Simulation summary

r2SCAN+rVV10 gives amorphous silicon barium phosphorus oxide (Ba/(Si+Ba+P) = 0.19, P/(Si+Ba+P) = 0.1) (remark: a learned potential made the glass) a mean Born effective charge of barium of 2.61 e, a mean Born effective charge of oxygen of -1.67 e, a mean Born effective charge of phosphorus of 3.32 e and a mean Born effective charge of silicon of 3.22 e.
r2SCAN+rVV10 predicts that a-GeAs2Se2 (remark: a learned potential made the glass) has a mean Born effective charge of arsenic of 0.31 e, a mean Born effective charge of germanium of 2.21 e and a mean Born effective charge of selenium of -1.42 e.
r2SCAN+rVV10 predicts that amorphous silicon strontium oxide (Si0.93Sr0.07O1.93) (remark: a learned potential made the glass; the cells have voids) has a mean Born effective charge of oxygen of -1.63 e, a mean Born effective charge of silicon of 3.18 e and a mean Born effective charge of strontium of 2.37 e.
r2SCAN+rVV10 predicts that amorphous Ge23Te40Se37 (remark: a learned potential made the glass) has a mean Born effective charge of germanium of 2.38 e, a mean Born effective charge of selenium of -1.42 e and a mean Born effective charge of tellurium of -0.05 e.
r2SCAN+rVV10 predicts that a-B0.5C0.056N0.444:H (10 at.% H, mass density 2.497 g cm⁻³) (remark: a learned potential made the glass) has a mean Born effective charge of boron of 2.03 e, a mean Born effective charge of carbon of -1.09 e, a mean Born effective charge of hydrogen of 0.07 e and a mean Born effective charge of nitrogen of -2.14 e.
r2SCAN+rVV10 gives a-AlHfON (29.1 at.% Al, 10.8 at.% Hf, 49.9 at.% O and 10.2 at.% N) (remark: a learned potential made the glass) a mean Born effective charge of aluminum of 2.82 e, a mean Born effective charge of hafnium of 4.49 e, a mean Born effective charge of nitrogen of -2.48 e and a mean Born effective charge of oxygen of -2.11 e.
r2SCAN+rVV10 predicts that a-ITZO (Zn:Sn:In = 63:26:11) (remark: a learned potential made the glass) has a mean Born effective charge of indium of 3.26 e, a mean Born effective charge of oxygen of -2.08 e, a mean Born effective charge of tin of 3.91 e and a mean Born effective charge of zinc of 2.15 e.
r2SCAN+rVV10 gives amorphous lead germanium bismuth niobium oxide (Ge/(Pb+Ge+Bi+Nb) = 0.25, Bi/(Pb+Ge+Bi+Nb) = 0.21, Nb/(Pb+Ge+Bi+Nb) = 0.12) (remark: a learned potential made the glass) a mean Born effective charge of bismuth of 3.86 e, a mean Born effective charge of germanium of 3.53 e, a mean Born effective charge of niobium of 5.42 e, a mean Born effective charge of oxygen of -2.34 e and a mean Born effective charge of lead of 3.03 e.
r2SCAN+rVV10 gives amorphous Hf70Si30 oxynitride with 50% N (remark: a learned potential made the glass) a mean Born effective charge of hafnium of 4.78 e, a mean Born effective charge of nitrogen of -2.96 e, a mean Born effective charge of oxygen of -2.48 e and a mean Born effective charge of silicon of 3.40 e.
r2SCAN+rVV10 predicts that amorphous zinc gallium indium tungsten oxide (Ga/(Zn+Ga+In+W) = 0.23, In/(Zn+Ga+In+W) = 0.17, W/(Zn+Ga+In+W) = 0.14) (remark: a learned potential made the glass) has a mean Born effective charge of gallium of 2.93 e, a mean Born effective charge of indium of 3.35 e, a mean Born effective charge of oxygen of -2.02 e, a mean Born effective charge of tungsten of 5.35 e and a mean Born effective charge of zinc of 2.18 e.
r2SCAN+rVV10 gives amorphous Si58Zn33Sr9 oxide (remark: a learned potential made the glass) a mean Born effective charge of oxygen of -1.70 e, a mean Born effective charge of silicon of 3.14 e, a mean Born effective charge of strontium of 2.47 e and a mean Born effective charge of zinc of 1.98 e.
r2SCAN+rVV10 predicts that amorphous tin zinc hafnium oxide (Zn/(Sn+Zn+Hf) = 0.27, Hf/(Sn+Zn+Hf) = 0.07) (remark: a learned potential made the glass) has a mean Born effective charge of hafnium of 4.86 e, a mean Born effective charge of oxygen of -2.11 e, a mean Born effective charge of tin of 4.11 e and a mean Born effective charge of zinc of 2.22 e.
r2SCAN+rVV10 predicts that amorphous zinc aluminum oxide (Al/(Zn+Al) = 0.33) (remark: a learned potential made the glass) has a mean Born effective charge of aluminum of 2.65 e, a mean Born effective charge of oxygen of -1.92 e and a mean Born effective charge of zinc of 2.03 e.
r2SCAN+rVV10 gives amorphous Ti89Ta11 oxide (remark: a learned potential made the glass) a mean Born effective charge of oxygen of -2.67 e, a mean Born effective charge of tantalum of 6.56 e and a mean Born effective charge of titanium of 5.36 e.
r2SCAN+rVV10 gives a-Se-As-Sb (25 at.% As and 14 at.% Sb, balance Se) (remark: a learned potential made the glass) a mean Born effective charge of arsenic of 1.77 e, a mean Born effective charge of antimony of 2.86 e and a mean Born effective charge of selenium of -1.39 e.
r2SCAN+rVV10 gives amorphous Si93Ca7 oxynitride with 18% N (remark: a learned potential made the glass) a mean Born effective charge of calcium of 2.31 e, a mean Born effective charge of nitrogen of -2.02 e, a mean Born effective charge of oxygen of -1.69 e and a mean Born effective charge of silicon of 3.17 e.